Calculations on Pb2Zr3O8 (space group C2/m) with r2SCAN meta-GGA yield an average of the 6 shortest interatomic distances from the Pb site of 2.659 Å. With r2SCAN meta-GGA, we obtain for Sc5Al3 (space group I4/mcm) a V/N of 21.3 Å³ per atom. Calculations on La4Bi3Te (space group Pmmm) with rVV10 (remark: doubtful: it includes the strain energy of another functional's geometry) yield an energy per atom referenced to the I4/mmm atomic arrangement of 2.346 meV per atom. Calculations on MgHf2Ni4Al (space group P-31m) with PET-OMat-S (machine-learned potential) yield a polycrystalline transverse sound velocity of 2.438 km s⁻¹ and a θD from the mean sound velocity of 331.4 K. Calculations on La6CuPdAl6Si4 (space group P-62m) with PET-MAD-S 1.6 (machine-learned potential) (remark: without LO-TO splitting) yield a highest-frequency Γ mode without LO–TO splitting of 280 cm⁻¹. With DFT (PBEsol), we obtain for Zr3Rh3Al2Ga (space group Amm2) a formation enthalpy of -0.86 eV atom⁻¹. With PET-OMAD-S+D3(BJ) (machine-learned potential), we obtain for LiInGeS4 (space group I-4) (remark: without LO-TO splitting) a highest-frequency Γ mode without LO–TO splitting of 414 cm⁻¹. Calculations on Ca2TiO4 (space group P4122) (+1.5% uniaxial strain along [001]) with r2SCAN meta-GGA yield an electron band mass of 1.45 m_e. With r2SCAN meta-GGA, we obtain for YAu4In (space group Cmmm) a N(E) within ~0.2 eV of EF of 0.440 states/eV per atom. Calculations on RbKMnF6 (space group F-43m) (spins up-up-down-down) with r2SCAN meta-GGA yield a maximum local spin moment of 2.780 μB and an energy relative to the ferromagnetically initialized state of -0.377 meV per Mn atom. Calculations on Hf3CdHg2Ga6 (space group C2/m) (at 3 GPa) with PET-MAD-S 1.6 (machine-learned potential) yield a V/N of 17.5 Å³ per atom. With SevenNet-0 (machine-learned potential), we obtain for TaPt3 (space group Pm-3m) (+1% biaxial strain in the (110) plane) an E_strained − E_unstrained of 2.987 meV per atom and a mean in-plane normal stress in the tension-positive convention of 3.041 GPa.